{"compound": "AlVO3", "space_group": "R-3", "method": "r2SCAN", "remark": "the magnetic order is undecided", "net magnetization [μB per atom]": 0.0}
{"compound": "Er3 S4", "space_group": "Cmmm, no. 65", "method": "r2SCAN", "remark": "4f moments left out", "net magnetization [μB per atom]": 0.0}
{"compound": "Ce1 K2 O3", "space_group": "C2/m, no. 12", "method": "r2SCAN", "net magnetization [μB per atom]": 0.0}
{"compound": "Ac1 Au2 Cd4", "space_group": "P42/mnm, no. 136", "method": "r2SCAN", "net magnetization [μB per atom]": 0.0}
{"compound": "Ra1 S3 Ta1", "space_group": "P63/mmc, no. 194", "method": "r²SCAN+rVV10", "net magnetization [μB per atom]": 0.0}
{"compound": "CuTi8Sn7F48", "space_group": "I4/mmm", "method": "PBE0", "remark": "the magnetic order is undecided", "net magnetization [μB per atom]": 0.0}
{"compound": "Mn1 Te3 V1", "space_group": "P21/m, no. 11", "method": "r²SCAN+rVV10", "net magnetization [μB per atom]": 1.2}
{"compound": "Mo5 Nb1", "space_group": "Cmmm, no. 65", "method": "r2SCAN", "net magnetization [μB per atom]": 0.0}
{"compound": "Hf2 Sb3 Te1", "space_group": "Pnnm, no. 58", "method": "r2SCAN", "net magnetization [μB per atom]": 0.0}
{"compound": "Ag2 Be1 S4 Sn1", "space_group": "I-4, no. 82", "method": "HSE06", "net magnetization [μB per atom]": 0.0}
{"compound": "O6 Ru1 Sr4", "space_group": "R-3c, no. 167", "method": "r2SCAN", "net magnetization [μB per atom]": 0.0}
{"compound": "Au6 Li1 Zn2", "space_group": "P42/mnm, no. 136", "method": "r2SCAN", "net magnetization [μB per atom]": 0.0}
{"compound": "In4 Ir1 La1", "space_group": "Pmma, no. 51", "method": "r2SCAN", "net magnetization [μB per atom]": 0.0}
{"compound": "Be8 Cd31 Ir1 Te40", "space_group": "P1, no. 1", "method": "r²SCAN+rVV10", "net magnetization [μB per atom]": 0.0}
{"compound": "ScZrGe4", "space_group": "Amm2", "method": "r2SCAN", "net magnetization [μB per atom]": 0.0}
{"compound": "Ge1 Ta1", "space_group": "P213, no. 198", "method": "PBEsol", "net magnetization [μB per atom]": 0.0}
{"compound": "Al1 Mn1 O5 Si1", "space_group": "Pnma, no. 62", "method": "r²SCAN+U", "net magnetization [μB per atom]": 0.0}
{"compound": "Cu1 Ni2 Y2", "space_group": "Immm, no. 71", "method": "r2SCAN", "net magnetization [μB per atom]": 0.0}
{"compound": "Bi2 In1 Li3", "space_group": "P-3m1, no. 164", "method": "r²SCAN+rVV10", "net magnetization [μB per atom]": 0.0}
{"compound": "Cu8 Ge3", "space_group": "P21/m, no. 11", "method": "r²SCAN+rVV10", "net magnetization [μB per atom]": 0.0}
{"compound": "Ca3 Ge4 Rh4", "space_group": "I-43m, no. 217", "method": "r2SCAN", "net magnetization [μB per atom]": 0.0}
{"compound": "Ag2 Ge1 S2 Se2 Zn1", "space_group": "C2, no. 5", "method": "r²SCAN+rVV10", "net magnetization [μB per atom]": 0.0}
{"compound": "Cu2 Se2 Sn1 Te2 Zn1", "space_group": "C2, no. 5", "method": "r²SCAN+rVV10", "net magnetization [μB per atom]": 0.0}
{"compound": "La2ZnTiO6", "space_group": "P21/c", "method": "HSEsol", "net magnetization [μB per atom]": 0.0}